formula, method, remark, reaction energy (each species adsorbed separately) [eV]
the reaction CHCHO* → C2H2* + O* on Ru(0001), RPBE//rev-vdW-DF2, not checked against measurements, -0.88
the reaction N2H4* + O* → NH2NH* + OH* on Mo(111), r2SCAN+rVV10//rev-vdW-DF2, not checked against measurements, -0.64